First-principles data

r2SCAN predicts that the complex formed by a C-on-O substitution and a Zr-on-Ga substitution in beta-Ga₂O₃ [C2/m] (charge -1, on the Ga site with 6 O at 1.94 to 2.08 Å and the O site with 4 Ga at 1.87 to 2.08 Å) has an atoms-in-molecules (AIM) charge of one oxygen atom 2.2 Å from the defect's center of -1.32 e, an atoms-in-molecules (AIM) charge of one gallium atom 2.3 Å from the defect's center of 1.81 e, an atoms-in-molecules (AIM) charge of one oxygen atom 2.3 Å from the defect's center of -1.34 e, an atoms-in-molecules (AIM) charge of one gallium atom 2.4 Å from the defect's center of 1.77 e, an atoms-in-molecules (AIM) charge of one oxygen atom 2.4 Å from the defect's center of -1.32 e and an atoms-in-molecules (AIM) charge of one oxygen atom 2.6 Å from the defect's center of -1.33 e.
r2SCAN predicts that P on Si's site next to a vacancy of Si in ZrSiO4 [I41/amd] (charge -3, atom: O with 1 P at 1.55 Å and 2 Zr at 2.20 to 2.39 Å, 1.5 Å from the defect) has a ground-state q_Bader(O) of -1.49 e and a shift in the QTAIM atomic charge of O from its value in the defect-free crystal of -0.01 e.
r2SCAN predicts that the complex formed by a Sc-on-Hf substitution and a Sn-on-Hf substitution in monoclinic HfO₂ [P2₁/c] (charge -1, atom: O with 1 Sn at 2.08 Å, 2 Hf at 2.16 to 2.21 Å and 1 Sc at 2.33 Å, 2.1 Å from the defect) has a ground-state q_Bader(O) of -1.32 e and a shift in the QTAIM atomic charge of O from its value in the defect-free crystal of 0.03 e.
r²SCAN on r²SCAN+rVV10 geometries gives an O atom (in HO2; bonded to O, and to 2 Zn of the surface) of the adsorbed product of the step OH* + H2O2 → OOH* + H2O on hydroxylated wurtzite ZnO(0001) (5.6 bridging OH/nm²) (coverage 0.92 per nm²) (remark: the slab has an unscreened polarization field; the product may have lower forms; less sure, as electrons probably drifted into a level that the hole pulls down) a q_Bader(O) with the core hole (hole charge included) of -0.35 e and a gain in QTAIM electron population of the adsorbate due to the core hole (exaggerates the charge transfer) of 0.44.
r²SCAN on r²SCAN+rVV10 geometries gives a surface O atom (bonded to H and 2 In; donating an H bond to O; 0.6 Å below the adsorbate-free surface's top heavy atom) beside reacted SiMe3Cl (split into C3H9Si (on O) and Cl (on In)) on hydroxylated bixbyite In₂O₃(111) substrate with 3.4 × 10¹⁴ bridging OH groups/cm² (coverage 0.56 per nm²) (remark: other products may be lower) a ground-state partial charge on O from Bader analysis of -1.32 e and a q_Bader(O) with the core hole (hole charge included) of -0.81 e.
r2SCAN gives the complex formed by an Al-on-Ge substitution and a Si-on-Ge substitution in alpha-quartz GeO₂ (charge -1) an atoms-in-molecules (AIM) charge of one oxygen atom 0.6 Å from the defect's center of -1.62 e, an atoms-in-molecules (AIM) charge of one oxygen atom 2.2 Å from the defect's center of -1.40 e, an atoms-in-molecules (AIM) charge of one oxygen atom 2.3 Å from the defect's center of -1.44 e, an atoms-in-molecules (AIM) charge of one oxygen atom 2.6 Å from the defect's center of -1.45 e, an atoms-in-molecules (AIM) charge of one oxygen atom 2.8 Å from the defect's center of -1.40 e and an average Bader charge of 2 O atoms 2.9 Å from the defect center of -1.42 e.
r²SCAN on r²SCAN+rVV10 geometries gives an O atom (in C3H7O; bonded to C, and to Si of the surface) of reacted iPrOH (split into C3H7O (on Si) and H (on N)) on pristine β-Si₃N₄(0001) (coverage 0.67 per nm²) (remark: the surface is metastable, as it has a lower form; other products may be lower) a ground-state partial charge on O from Bader analysis of -1.41 e, a q_Bader(O) with the core hole (hole charge included) of -0.80 e and a gain in QTAIM electron population of the adsorbate due to the core hole (exaggerates the charge transfer) of 0.18.
r²SCAN on r²SCAN+rVV10 geometries predicts that an O atom (bonded to C, and to Zr of the surface; one of 2 alike) of intact adsorbed CO2 on monoclinic ZrO₂(1̄11) hydroxylated to 4.5 bridged OH groups/nm² (coverage 0.75 per nm²) (remark: a bond of the surface opens) has a ground-state partial charge on O from Bader analysis of -1.25 e, a q_Bader(O) with the core hole (hole charge included) of -0.71 e, a gain in QTAIM electron population of the adsorbate due to the core hole (exaggerates the charge transfer) of 0.34 and a spread of the O 1s initial-state shifts across like atoms (highest minus lowest) of 0.14 eV.
r2SCAN gives an O atom (bonded to 4 Hf at 2.10 to 2.33 Å; 2.4 Å from the defect's centre; 4.1 Å into the monoclinic HfO2(010) from the electrode's outer plane) at H on O's site (1.8 Å into the monoclinic HfO2(010) from the electrode's outer plane) in a stack of monoclinic HfO₂(010) with molybdenum(110) top and bottom electrodes (remark: one small model of the interface; atoms move off their sites) a Bader partial charge q of oxygen (ground state) of -1.37 e and a screening charge (electrons gained) on the core-hole atom in bands within roughly 1 eV of E_F of 0.00.
r²SCAN on r²SCAN+rVV10 geometries predicts that an O atom (in C6O5W; bonded to C; 5.2 Å above the adsorbate-free surface's top heavy atom) of reacted W(CO)6 (split into C6O5W (on Ga and N) and O (on Ga)) on pristine GaN (101̄0) facet (coverage 1.01 per nm²) (remark: other products may be lower; less sure, as electrons probably drifted into a level that the hole pulls down) has a q_Bader(O) with the core hole (hole charge included) of -0.67 e and a gain in QTAIM electron population of the adsorbate due to the core hole (exaggerates the charge transfer) of 0.39.
r2SCAN predicts that the complex formed by a Cl-on-O substitution and a Mg-on-Al substitution in α-Al₂O₃ [R3̄c] (charge 0) has an average Bader charge of 3 O atoms 2.1 Å from the defect center of -1.65 e, an atoms-in-molecules (AIM) charge of one oxygen atom 2.2 Å from the defect's center of -1.65 e, an atoms-in-molecules (AIM) charge of one aluminum atom 2.3 Å from the defect's center of 2.50 e, an atoms-in-molecules (AIM) charge of one aluminum atom 2.4 Å from the defect's center of 2.49 e, an atoms-in-molecules (AIM) charge of one oxygen atom 2.8 Å from the defect's center of -1.67 e and an atoms-in-molecules (AIM) charge of one oxygen atom 3.0 Å from the defect's center of -1.65 e.
r2SCAN predicts that the complex formed by a Ti-on-Mg substitution and H in an interstitial position in MgO (charge +1, atom: O with 1 Ti at 2.10 Å and 5 Mg at 2.13 to 2.21 Å, 2.1 Å from the defect) has a ground-state q_Bader(O) of -1.57 e and a shift in the QTAIM atomic charge of O from its value in the defect-free crystal of 0.10 e.
r²SCAN on r²SCAN+rVV10 geometries predicts that a surface O atom (bonded to Si, and to Nb of the adsorbate; 0.5 Å below the adsorbate-free surface's top heavy atom) beside the adsorbed product of the step O-H* + O-NbF4* → (O)2NbF3* + HF (earlier: NbF5 monomer binds at O-H and loses F as HF) on amorphous SiO2 with 4.1 OH per nm² (coverage 0.69 per nm²) (remark: one small patch, and a learned potential made the glass; the surface is metastable, as it has a lower form; the product may have lower forms) has a ground-state partial charge on O from Bader analysis of -1.34 e and a q_Bader(O) with the core hole (hole charge included) of -0.80 e.
r²SCAN on r²SCAN+rVV10 geometries gives a surface O atom (bonded to H and Si, and to Ti of the adsorbate; donating an H bond to O; 0.1 Å above the adsorbate-free surface's top heavy atom) beside intact adsorbed TiI4 on Si(100)-(2×1), with one OH and one H on each dimer, and every OH on the same side of the row (coverage 0.85 per nm²) (remark: the surface is metastable, as it has a lower form) a ground-state partial charge on O from Bader analysis of -1.51 e and a q_Bader(O) with the core hole (hole charge included) of -0.97 e.
r²SCAN on r²SCAN+rVV10 geometries gives a surface O atom (bonded to 3 La, and to Si of the adsorbate; 0.5 Å above the adsorbate-free surface's top heavy atom) beside reacted SiH2I2 (split into H2ISi (on La and O) and I (on La)) on clean (0001) surface of hexagonal La₂O₃ (coverage 0.83 per nm²) (remark: other products may be lower; a little less sure, as it converged slowly) a q_Bader(O) with the core hole (hole charge included) of -0.92 e.
r2SCAN predicts that the complex formed by a N-on-O substitution and a missing La atom in rhombohedral AlLaO₃ (charge +2) has an atoms-in-molecules (AIM) charge of one oxygen atom 3.2 Å from the defect's center of -1.51 e, an average Bader charge of 2 Al atoms 3.2 Å from the defect center of 2.50 e, an atoms-in-molecules (AIM) charge of one oxygen atom 3.3 Å from the defect's center of -1.55 e, an atoms-in-molecules (AIM) charge of one oxygen atom 3.6 Å from the defect's center of -1.54 e, an average Bader charge of 2 O atoms 3.8 Å from the defect center of -1.56 e and an atoms-in-molecules (AIM) charge of one oxygen atom 3.9 Å from the defect's center of -1.56 e.
r2SCAN gives the complex formed by a B-on-Si substitution and an Y-on-Hf substitution in zircon-type HfO₄Si (charge 0, atom: O with 1 B at 1.54 Å, 1 O at 1.54 Å, 1 Hf at 2.25 Å and 1 Y at 2.64 Å, 1.5 Å from the defect) a ground-state q_Bader(O) of -0.80 e.
r2SCAN gives the complex formed by a missing O atom and H in an interstitial position in cubic O₃Sc₂ [Ia3̄] (charge +1) (remark: the H fills the vacancy) an atoms-in-molecules (AIM) charge of one oxygen atom 4.0 Å from the defect's center of -1.37 e and an average Bader charge of 2 O atoms 4.2 Å from the defect center of -1.37 e.
r²SCAN on r²SCAN+rVV10 geometries gives an O atom (in CH3O3S; bonded to S; accepting an H bond from O; one of 2 alike) of the adsorbed product of the step OH* + MeSO3H → O3SMe* + H2O on hydroxylated rutile SnO2(110), with 4.7 terminal OH and 4.7 bridging OH per nm² (coverage 0.78 per nm²) (remark: the product may have lower forms) a ground-state partial charge on O from Bader analysis of -1.35 e, a q_Bader(O) with the core hole (hole charge included) of -0.75 e, a gain in QTAIM electron population of the adsorbate due to the core hole (exaggerates the charge transfer) of 0.14 and a spread of the O 1s initial-state shifts across like atoms (highest minus lowest) of 0.21 eV.
r²SCAN on r²SCAN+rVV10 geometries predicts that an O atom (in a molecule with no bond to the surface; bonded to C and Hf; O-C 1.39 Å, O-Hf 1.93 Å; one of 3 alike) of intact adsorbed Hf(OMe)4 on Ru(0001), with a full layer of H in fcc hollows (coverage 0.99 per nm²) has a ground-state partial charge on O from Bader analysis of -1.24 e.